DFT results

When a free pair of neutral carbon and sulfur atoms (zero of energy at infinitely separated atoms, lowest electronic state obtained) is calculated with scalar-relativistic r2SCAN (remark: not checked against measurements), the pair interaction energy at an interatomic distance of 0.07 Å is 12348.1 eV, the pair interaction energy at an interatomic distance of 0.1 Å is 7316.9 eV, the pair interaction energy at an interatomic distance of 0.125 Å is 5147.4 eV, the pair interaction energy at an interatomic distance of 0.2 Å is 2317.0 eV, the pair interaction energy at an interatomic distance of 0.25 Å is 1509.4 eV and the pair interaction energy at an interatomic distance of 0.3 Å is 1016.3 eV.